Computed values

When orthorhombic InTi2RuO5 in Cmcm, no. 63 is calculated with r2SCAN+U, the maximum on-site magnetic moment is 0.38 μ_B, the saturation magnetic polarisation Js is 0.01 T, the magnitude of the spin polarization at the Fermi level is 45 % and the energetic preference for ferromagnetism over the lowest-lying alternative ordering is -6 meV per magnetic atom.
When tetragonal LiInTe2 in P-4m2, no. 115 is calculated with r2SCAN+rVV10, the volume per atom is 32.4 A^3/atom.
We ran r2SCAN+U on Sr8Ti5Re3O24 in P-1 and found that its net spin moment is 0.00 μ_B/atom.
We ran r2SCAN+U on Nd2Cu2O5 in P42/m and found that its ρ_calc is 7.03 g/cm3 and its energy relative to competing phases is 20 meV/atom.
When orthorhombic YPdAs in Pnma, no. 62 is calculated with r2SCAN+rVV10, the bulk modulus B is 119 GPa.
We ran r2SCAN+rVV10 on monoclinic ZrO(NO3)2 in Pc, no. 7 and found that its ρ_calc is 2.73 g/cm3, its energy relative to competing phases is 78 meV/atom and its cohesive energy of the solid is 4.79 eV/atom.
When trigonal ordered Zr0.5Ti1.5CrMn3 in P3m1, no. 156 is calculated with r²SCAN, the theoretical energy gap is 0.00 eV.
When CaNiScO4 in P21/c is calculated with r2SCAN+U, the volume per atom is 11.5 A^3/atom.
When Gd2PdAuSe5 in P21/c is calculated with r2SCAN+rVV10 (remark: the magnetic order is undecided), the maximum on-site magnetic moment is 7.00 μ_B, the saturation magnetic polarisation Js is 0.00 T, the magnitude of the spin polarization at the Fermi level is 0.00 % and the energetic preference for ferromagnetism over the lowest-lying alternative ordering is -3 meV per magnetic atom.
We ran r²SCAN on monoclinic Ca2Y2MnFeZr2O12 in Cc, no. 9 and found that its largest altermagnetic band splitting is 0.25 eV, its average AM spin splitting is 0.080 eV and its energy gain of the most stable altermagnetic configuration over the lowest non-altermagnetic one is 22.5 meV per magnetic atom.
We ran r²SCAN on tetragonal Na4PbNiO3 in P4/mmm, no. 123 and found that its theoretical energy gap is 0.00 eV.
When YSn2TaN4 in P-3m1 is calculated with r2SCAN+rVV10, the net spin moment is 0.00 μ_B/atom.